Simulation summary

amorphous SiO2 with 4.1 OH per nm², reaction O-H* + O-BF2* → (O)2BF* + HF (later ligand exchange; following O-H* + BF3 → O-BF2* + HF; the grafted B is bonded to one O and one OH of the surface), 1.45 nm² cell by r²SCAN+rVV10 (remark: one patch of a glass that a learned potential made) → theoretical E<sub>gap</sub> (thin slab, incl. surface states, before reaction) 6.32 eV, theoretical gap between the highest occupied and lowest unoccupied levels of the thin slab at the transition state (surface states included) 6.20 eV, theoretical band gap of the thin slab after the reaction step (surface states included, any gas-phase product removed) 6.35 eV